DFT results

formula	space group	system	theory	remark	result
Mo	Im-3m	in shear on (123) along [-1-11], other stresses relaxed	r²SCAN	-	relative volume change at 19.2% shear strain 1.3 %; relative volume change at 21% shear strain 1.5 %
CoSi2	Fm-3m	fluorite-type structure, in uniaxial strain normal to (110), lateral lattice held	r²SCAN	-	volume change at 1.2% tensile strain 1.2 %; volume change at 3% tensile strain 3.0 %; volume change at 6% tensile strain 6.0 %; volume change at 9% tensile strain 9.0 %; volume change at 12% tensile strain 12.0 %
Ag	Fm-3m	in shear on (111) along [11-2], other stresses relaxed	r²SCAN	-	relative volume change at 1.4% shear strain 0.0 %; relative volume change at 3.5% shear strain 0.0 %; relative volume change at 7% shear strain 0.1 %; relative volume change at 10.5% shear strain 0.2 %; relative volume change at 12.2% shear strain 0.3 %; relative volume change at 14% shear strain 0.4 %
Si	Fd-3m	ordered alloy with C on 1 of 8 Si sites, neutral Si7C cell of symmetry P-43m, in tension along [111], other stresses relaxed	r²SCAN	-	volume change at 1% tensile strain 0.7 %; volume change at 2.5% tensile strain 1.7 %; volume change at 5% tensile strain 3.5 %; volume change at 7.5% tensile strain 5.3 %; volume change at 10% tensile strain 7.2 %; volume change at 11.8% tensile strain 8.7 %
Ge	Fd-3m	in tension along [221], other stresses relaxed	r²SCAN	-	volume change at 1% tensile strain 0.7 %; volume change at 2.5% tensile strain 1.7 %; volume change at 5% tensile strain 3.4 %; volume change at 7.5% tensile strain 5.2 %; volume change at 10% tensile strain 7.0 %; volume change at 12.5% tensile strain 8.5 %
Ru	P63/mmc	under a constant hydrostatic pressure of 8 GPa, in shear on (0001) along [1-100], other stresses relaxed, stress and strain counted from the hydrostatic state	r²SCAN	-	relative volume change at 17.5% shear strain 1.4 %
AlNi	Pm-3m	in shear on (123) along [11-1], other stresses relaxed	r²SCAN	-	relative volume change at 1.4% shear strain 0.0 %; relative volume change at 3.5% shear strain 0.1 %; relative volume change at 7% shear strain 0.2 %; relative volume change at 10.5% shear strain 0.4 %; relative volume change at 14% shear strain 0.7 %; relative volume change at 17.5% shear strain 1.1 %
AlN	P63mc	ordered alloy with Y on 1 of 2 Al sites, wurtzite structure, neutral AlYN2 cell of symmetry P3m1, Y fills whole (0001) planes, in tension along [0001], other stresses relaxed	r²SCAN	-	volume change at 15% tensile strain 6.9 %; volume change at 17.5% tensile strain 8.8 %; volume change at 20% tensile strain 11.1 %; volume change at 22.5% tensile strain 13.8 %
O3SrTi	Pm-3m	cubic perovskite structure, in shear on (001) along [110], other stresses relaxed	r²SCAN	in r2SCAN the structure is unstable, or nearly so, even before it's strained	relative volume change at 21% shear strain 1.1 %; relative volume change at 24.5% shear strain 1.6 %; relative volume change at 28% shear strain 2.4 %; relative volume change at 31.5% shear strain 3.4 %; relative volume change at 35% shear strain 5.0 %; relative volume change at 38.5% shear strain 6.9 %
Al2Au	Fm-3m	fluorite-type structure, in tension along [111], other stresses relaxed	r²SCAN	-	volume change at 15% tensile strain 6.2 %; volume change at 17.5% tensile strain 7.2 %; volume change at 20% tensile strain 8.6 %; volume change at 22.5% tensile strain 10.0 %; volume change at 25% tensile strain 11.4 %; volume change at 27.5% tensile strain 12.4 %
MoSi2	I4/mmm	C11b structure, in uniaxial strain normal to (110), lateral lattice held	r²SCAN	past the first instability in r2SCAN	volume change at 12% tensile strain 12.0 %; volume change at 15% tensile strain 15.0 %; volume change at 18% tensile strain 18.0 %; volume change at 21% tensile strain 21.0 %; volume change at 24% tensile strain 24.0 %; volume change at 27% tensile strain 27.0 %
Ta	Im-3m	in tension along [111], other stresses relaxed	r²SCAN	-	volume change at 1% tensile strain 0.3 %; volume change at 2.5% tensile strain 0.9 %; volume change at 5% tensile strain 1.7 %; volume change at 7.5% tensile strain 2.4 %; volume change at 8.8% tensile strain 2.6 %